Simulation summary

We ran DFT-PBEsol on germanium incorporated on the arsenic sublattice in SrPd2As2 in I4/mmm, tetragonal (1 in 10) and found that its density of states within about 0.4 eV of the Fermi energy is 0.442 states/eV per atom.
We ran DFT-PBEsol on a neutral yttrium vacancy defect in Mg2Y Laves phase (36-atom cell) and found that its density of states within about 0.4 eV of the Fermi energy is 1.074 states/eV per atom.
We ran r2SCAN+rVV10 on a neutral Hf-on-Ga antisite in HfAgGa2 in P4/mmm (32-atom cell) and found that its density of states within about 0.4 eV of the Fermi energy is 0.396 states/eV per atom.
We ran WC on a nanosheet of NbWTe3S and found that its density of states within about 0.4 eV of the Fermi energy is 0.641 states/eV per atom.
When silver incorporated on the magnesium sublattice (site 1 of 3) in Mg7Ti in P-6m2, hexagonal (1 in 21) is calculated with BLYP, the density of states within about 0.4 eV of the Fermi energy is 0.696 states/eV per atom, the electron spin polarization in an energy window around EF is 14.47 % and the maximum site-projected spin moment is 1.394 μ_B.
When OsO2 in P42/mnm, tetragonal is calculated with vdW-DF-C09, the density of states within about 0.4 eV of the Fermi energy is 0.544 states/eV per atom.
We ran DFT-PBE on Na2PtAs2 in Cmcm, orthorhombic and found that its density of states within about 0.4 eV of the Fermi energy is 0.221 states/eV per atom.
When carbon incorporated on the nitrogen sublattice (next to 4 Ta and 2 W) in TaWN2 in Pmc21, orthorhombic (25% C) is calculated with AM05, the density of states within about 0.4 eV of the Fermi energy is 0.244 states/eV per atom.
We ran DFT-PBEsol on In2PSb in P3m1 and found that its density of states within about 0.4 eV of the Fermi energy is 0.075 states/eV per atom.
When In substituting for Fe in FeI2 in P-3m1 (1 in 8) is calculated with rev-vdW-DF2, the density of states within about 0.4 eV of the Fermi energy is 0.911 states/eV per atom, the electron spin polarization in an energy window around EF is -11.00 %, the net spin magnetisation per cell is 4.58 μ_B and the maximum site-projected spin moment is 3.340 μ_B.
We ran DFT-r2SCAN on Hf8N5 in P-4m2, tetragonal and found that its density of states within about 0.4 eV of the Fermi energy is 0.431 states/eV per atom.
When lithium incorporated on the nickel sublattice (site 1 of 2) in CoNi3Si8 in Cmmm, orthorhombic (1 in 6) is calculated with DFT-PBEsol, the density of states within about 0.4 eV of the Fermi energy is 0.241 states/eV per atom.
We ran DFT-PBEsol on selenium incorporated on the nitrogen sublattice in HfZrCN in P3m1, trigonal (1 in 9) and found that its density of states within about 0.4 eV of the Fermi energy is 0.317 states/eV per atom.
We ran DFT-PBEsol on niobium incorporated on the titanium sublattice in TiZrCN in P4/mmm, tetragonal (1 in 8) and found that its density of states within about 0.4 eV of the Fermi energy is 0.329 states/eV per atom.
When sulfur incorporated on the tellurium sublattice in Hf3Se4Te2 in P-3m1, trigonal (1 in 8) is calculated with DFT (LDA), the density of states within about 0.4 eV of the Fermi energy is 0.181 states/eV per atom.
We ran DFT-r2SCAN on δ-WN in P-6m2, hexagonal and found that its density of states within about 0.4 eV of the Fermi energy is 0.504 states/eV per atom.
When TaMo3S8 in P-6m2, hexagonal is calculated with rev-vdW-DF2, the density of states within about 0.4 eV of the Fermi energy is 0.171 states/eV per atom.
We ran rSCAN on phosphorus incorporated on the germanium sublattice in Pb2CGe in P-4m2, tetragonal (25% P) and found that its density of states within about 0.4 eV of the Fermi energy is 0.262 states/eV per atom.
When a neutral germanium-on-silicon antisite defect in ordered Sn0.25Si0.25Ge0.5 in R3m, rhombohedral (28-atom cell) is calculated with DFT-PBE, the density of states within about 0.4 eV of the Fermi energy is 0.082 states/eV per atom.
When L10 CuNi in P4/mmm is calculated with RPBE (remark: doubtful), the density of states within about 0.4 eV of the Fermi energy is 1.171 states/eV per atom, the electron spin polarization in an energy window around EF is -32.59 % and the maximum site-projected spin moment is 0.265 μ_B.
We ran optB88-vdW on As substituting for S in 1T-LiTiS2 in P-3m1 (25% As) and found that its density of states within about 0.4 eV of the Fermi energy is 0.455 states/eV per atom.
When chlorine incorporated on the carbon sublattice (site 5 of 5) in Al4HfZrC5 in Cm, monoclinic (1 in 15) is calculated with DFT-PBE, the density of states within about 0.4 eV of the Fermi energy is 0.111 states/eV per atom.
When tellurium incorporated on the arsenic sublattice in MgCuAs in P4/nmm, tetragonal (1 in 8) is calculated with PBE+D3(BJ), the density of states within about 0.4 eV of the Fermi energy is 0.120 states/eV per atom.
We ran rev-vdW-DF2 on a neutral Nb vacancy in NbMoSe2Te2 in P-6m2 (24-atom cell) and found that its density of states within about 0.4 eV of the Fermi energy is 0.478 states/eV per atom.
We ran AM05 on phosphorus incorporated on the sulfur sublattice (next to 3 W) in WVS4 in P-6m2, hexagonal (1 in 16) and found that its density of states within about 0.4 eV of the Fermi energy is 0.454 states/eV per atom, its electron spin polarization in an energy window around EF is -11.88 %, its net spin magnetisation per cell is 2.232 μ_B and its maximum site-projected spin moment is 0.577 μ_B.
We ran LAK on ordered Sr0.5Ca0.5IrO3 in Amm2, orthorhombic and found that its density of states within about 0.4 eV of the Fermi energy is 0.236 states/eV per atom, its electron spin polarization in an energy window around EF is -68.85 % and its maximum site-projected spin moment is 0.652 μ_B.
We ran DFT-PBEsol on Co5NiCu2 in P2/m and found that its density of states within about 0.4 eV of the Fermi energy is 0.989 states/eV per atom, its electron spin polarization in an energy window around EF is -66.58 %, its maximum site-projected spin moment is 1.719 μ_B and its mixing energy relative to Ni3Cu and Co3Cu in the R-3m structure is 11.11 meV/atom.
When a neutral titanium-on-gallium antisite defect in TiGa3 in Pm-3m, cubic (32-atom cell) is calculated with rVV10, the density of states within about 0.4 eV of the Fermi energy is 0.522 states/eV per atom.
We ran PBE+D3(BJ) on a neutral tellurium vacancy defect (next to 3 Nb) in ordered Ta0.5Nb0.5Te2 in P-6m2, hexagonal (24-atom cell) (remark: doubtful) and found that its density of states within about 0.4 eV of the Fermi energy is 0.590 states/eV per atom.
When platinum incorporated on the ruthenium sublattice in ThRu2 in I41/amd, tetragonal (under +1% of biaxial strain in the (001) plane, 1 in 16) is calculated with DFT-r2SCAN, the density of states within about 0.4 eV of the Fermi energy is 1.027 states/eV per atom.
When a neutral Sb-on-Al antisite in InAlNSb in P3m1 (36-atom cell) is calculated with DFT-PBEsol, the density of states within about 0.4 eV of the Fermi energy is 0.278 states/eV per atom.
When Ti2ZrCN2 in I4/mmm, tetragonal is calculated with DFT (LDA), the density of states within about 0.4 eV of the Fermi energy is 0.371 states/eV per atom.